r²SCAN + spin-orbit coupling run on monoclinic calcium dialuminate in No. 15, n-type carriers finished: S (600 K, doping 1e+18 cm⁻³) = -477 μV/K, S (600 K, doping 1e+19 cm⁻³) = -282 μV/K, S (600 K, doping 1e+20 cm⁻³) = -112 μV/K